Calculated properties

Within GGA-PBE, the (11-20) surface of HgCd in R-3m (10.6 Å film) is found to have a mean distance to the nearest neighbour of 3.040 Å, a distance between the film's outermost nuclei of 9.382 Å and a shortest distance between two atoms of 3.004 Å.
cubic SnNiCuAg (110) in F-43m (6.6 Å film) was studied in GGA-PBE, where its mean distance to the nearest neighbour equals 2.650 Å, its distance between the film's outermost nuclei equals 4.773 Å and its shortest distance between two atoms equals 2.574 Å.
hexagonal ordered Sn<sub>0.5</sub>Si<sub>0.5</sub>C (11-20) in P6<sub>3</sub>mc (5.0 Å film) was studied in GGA-PBE, where its mean distance to the nearest neighbour equals 1.851 Å, its distance between the film's outermost nuclei equals 3.655 Å and its shortest distance between two atoms equals 1.631 Å.
Within GGA-PBEsol, cubic Mo<sub>2</sub>WTa (110) in Fm-3m (9.0 Å film) is found to have a mean distance to the nearest neighbour of 2.669 Å, a distance between the film's outermost nuclei of 6.659 Å and a shortest distance between two atoms of 2.629 Å.